DFT results

Compound  Symmetry  Case  Method  Remark  Surface energy [J/m²]
BaMgSnAs2  Cmc21  (100) surface, 4.5 Å film  HSE  doubtful: it includes the strain energy of another functional's geometry  0.44
La2NiAl4Ge2  I4/mmm  (101) surface, 12.4 Å film  r²SCAN  -  1.12
Rh4PtGa5  P4/mmm  (101) surface, 8.6 Å film  GGA-PBEsol  -  2.05
Cs2Sb2Al2O7  P-3m1  (10-11) surface, 8.7 Å film  LDA  -  0.98